Calculated properties

1. La₂FeAgN in P4/mmm, tetragonal: DFT (r2SCAN) unscreened plasma frequency 3.15 eV, square root of the mean-square Fermi velocity 3.36 ×10⁵ m/s, electrical resistivity times electron MFP 18.4 ×10⁻¹⁶ Ω m², minimum plasma energy ħω_p 3.07 eV, max. plasma freq. 3.19 eV, best-axis ρλ 17.1 ×10⁻¹⁶ Ω m²
2. Zr6RuPt in I4/mmm: DFT (r2SCAN) unscreened plasma frequency 3.80 eV, square root of the mean-square Fermi velocity 3.35 ×10⁵ m/s, electrical resistivity times electron MFP 12.3 ×10⁻¹⁶ Ω m², minimum plasma energy ħω_p 3.05 eV, max. plasma freq. 4.13 eV, best-axis ρλ 10.6 ×10⁻¹⁶ Ω m²
3. Mg₄Pd₂Sn₃ in C2/m, monoclinic: DFT (r2SCAN) unscreened plasma frequency 5.15 eV, square root of the mean-square Fermi velocity 7.67 ×10⁵ m/s, electrical resistivity times electron MFP 15.1 ×10⁻¹⁶ Ω m², minimum plasma energy ħω_p 4.86 eV, max. plasma freq. 5.46 eV, best-axis ρλ 13.7 ×10⁻¹⁶ Ω m²
4. Zr₅C₃As₂ in R3̄m, rhombohedral: DFT (r2SCAN) unscreened plasma frequency 3.99 eV, square root of the mean-square Fermi velocity 4.93 ×10⁵ m/s, electrical resistivity times electron MFP 15.8 ×10⁻¹⁶ Ω m², minimum plasma energy ħω_p 1.82 eV, max. plasma freq. 4.71 eV, best-axis ρλ 11.4 ×10⁻¹⁶ Ω m²